Within PBE+D3(BJ), beta-tin nitride (remark: doubtful) is found to have a second-order elastic constant C11 of 103.8 GPa, a second-order elastic constant C12 of 142.2 GPa, a second-order elastic constant C13 of 66.34 GPa, a second-order elastic constant C33 of 235.8 GPa and a second-order elastic constant C44 of 35.41 GPa.
Within DFT (r2SCAN), ReMoS4 (C2/m) is found to have a DOS within ~0.4 eV of EF of 0.397 states/eV per atom.
Within DFT (r2SCAN), SnGeSi2O8 (Imm2) is found to have a ΔEf of -2.3 eV atom⁻¹.
Within MACE-MPA-0 (machine-learned potential), NbMnC2 (P63/mmc) is found to have an average volume per atom of 10 Å³/atom.
Within DFT-PBE, BaCuRuAs2 (I-4m2) is found to have an average volume per atom of 22 Å³/atom.
HfTi2CN2 (I4/mmm) was studied in PW91, where its DOS within ~0.2 eV of EF equals 0.372 states/eV per atom.
Within optB88-vdW, SnSi4C5 (Cm) is found to have a mh* (harmonic average over directions) of 0.627 m0.
Pb substituting for Ga in InGaS2 (P63mc) (25% Pb) was studied in r2SCAN+D3(BJ) (remark: doubtful), where its lattice constant c equals 16.12 Å and its volume change per atom equals 2.906 %.
Within DFT (r2SCAN), Sn2S3Te (Ima2) is found to have an a-axis length of 7.844 Å, a b lattice parameter of 10.68 Å and a lattice constant c of 7.514 Å.
Neutral interstitial oxygen in TiSnBa2O6 (Fm-3m) (30-atom supercell) was studied in DFT-PBE, where its maximum displacement of a host atom from its unrelaxed position equals 0.546 Å.
A substitutional iron impurity at the cobalt site in PdCo2 (P-3m1) (1 of 18 replaced) was studied in DFT (LDA), where its substitutional energy equals 0.0 eV.
The (10-10) surface of α-tantalum hemicarbide (10.7 Å thin film) was studied in DFT-PBEsol, where its E_vac − EF equals 3.7 eV.
Within DFT-PBEsol, the (001) surface of Co (cobalt) (Fm-3m) (5.2 Å thin film) is found to have a magnetization M of 1.8 Bohr magnetons per atom.
A sheet of HgPSe3 (C2/c) (1 layer) was studied in HSE06@PBE, where its electron affinity equals 4.0 eV.
GeSiO4 (Cmmm) was studied in DFT (LDA) (remark: doubtful: it includes the strain energy of another functional's geometry), where its ΔEf equals -2.5 eV atom⁻¹.
The (11-20) surface of AlGaAs2 (P3m1) (12.0 Å thin film) was studied in DFT-PBEsol, where its valence band maximum below the vacuum level equals 5.2 eV.
A neutral vacancy on the cadmium sublattice in CdBaPF (P4/nmm) (32-atom supercell) was studied in DFT-PBEsol, where its mean radial shift ⟨Δr⟩ of the defect's first neighbours (negative if inward) equals 0.036 Å and its maximum displacement of a host atom from its unrelaxed position equals 0.226 Å.
Within PW91, TiHf3O8 (Fmm2) is found to have a theoretical largest energy gap near the Fermi level of 3.359 eV and a theoretical occupied-unoccupied gap of 3.359 eV.
Within DFT-PBE, a neutral C vacancy in Ti3CN2 (P-3m1) (24-atom cell, from the pure elements) is found to have a formation energy of 1.0 eV.
Hf6O (P-31c) was studied in SevenNet-0 (machine-learned potential), where its second-order elastic constant C44 equals 24.90 GPa and its Poisson's ratio from the Hill-averaged bulk and shear moduli equals 0.390.
A sheet of Sn2S3Se (Cm) (2 layers) was studied in PBE+D3(BJ), where its cleavage energy Ecl equals 0.4 J m-2.
Within DFT (LDA), a sheet of GeTe is found to have a theoretical energy gap of 0.6 eV.
P substituting for S (site 1 of 3) in Cd2SSe (P1) (1 in 6) was studied in vdW-DF (remark: doubtful), where its M_tot per cell equals 0.418 Bohr magnetons and its highest spin moment of any atom equals 0.152 Bohr magnetons.
Palladium on a lattice site in 3C-silver (1 of 27 replaced) was studied in DFT-PBE, where its substitutional energy equals -0.2 eV.
The (11-20) surface of Al4PAs2Sb (P3m1) (10.2 Å thin film) was studied in PBE0@PBE, where its valence band maximum below the vacuum level equals 5.7 eV.
The (010) surface of PbCrO4 (lead chromate) (Cmmm) (10.1 Å thin film) was studied in DFT-PBEsol, where its DOS within ~0.2 eV of EF equals 0.478 states/eV per atom, its spin polarization around the Fermi energy equals 83.79 % and its highest spin moment of any atom equals 2.036 Bohr magnetons.
The (11-20) surface of GaBP2 (R3m) (7.1 Å thin film) was studied in DFT-PBEsol, where its surface energy equals 0.8 J m-2.
Within r2SCAN0, In substituting for Mg (next to 1 Se and 3 Te) in CdMg3SeTe3 (Pmm2) (1 in 12) (remark: doubtful: the step to a band edge, which was taken from another method's bands, may not hold here) is found to have a theoretical occupied-unoccupied gap of 0.787 eV.
The (010) surface of Sb2SSeTe (P21/m) (8.1 Å thin film) was studied in HSEsol, where its theoretical energy gap equals 1.8 eV.
The (11-20) surface of GaBAsSb (R3m) (7.7 Å thin film) was studied in PET-MAD-S 1.6 (machine-learned potential), where its surface energy equals 0.8 J m-2.
The (11-20) surface of CdZn (P-6m2) (10.2 Å film) was studied in DFT (r2SCAN), where its E_vac − EF equals 4.0 eV.
Within LDA (VWN), a sheet of SnGeS2 (P21/m) (2 layers) is found to have a theoretical lowest direct bandgap of 1.096 eV.